[SevenNet-l3i5 (machine-learned potential)] CuPbAlAs2 (Pmmm): formation energy from the elements = 0.15 eV per atom
[DFT (PBE)] Al2CoIr (P4/mmm) (remark: doubtful: it includes the strain energy of another functional's geometry): formation energy from the elements = -0.78 eV per atom
[DFT (PBEsol)] HgPb2TeO6 (Fm-3m): formation energy from the elements = -0.91 eV per atom
[WC] CaClMgN (I-4m2): formation energy from the elements = -1.41 eV per atom
[DFT (PBEsol)] ZnP3 (R-3m) (remark: doubtful: it includes the strain energy of another functional's geometry): formation energy from the elements = 0.02 eV per atom
[PET-OMAD-S (machine-learned potential)] Cu3Mg3P4 (P-43m): formation energy from the elements = -0.19 eV per atom
[DFT-LDA] Ba2S6SbTi (P-3m1): formation energy from the elements = -1.39 eV per atom
[WC] CdSeTeZn (I-4m2) (remark: doubtful: it includes the strain energy of another functional's geometry): formation energy from the elements = -0.44 eV per atom
[r2SCAN meta-GGA] Cu5NiSn2 (Pmm2) (remark: doubtful: it includes the strain energy of another functional's geometry): formation energy from the elements = 0.02 eV per atom
[DFT-LDA] MgCdZn2O4 (C2), C2 order: formation energy from the elements = -1.73 eV per atom
[MACE-MPA-0 (machine-learned potential)] Ta3WC4 (Pm-3m): formation energy from the elements = -0.43 eV per atom
[DFT-LDA] Ag3Cu3Sn2 (Pm): formation energy from the elements = 0.03 eV per atom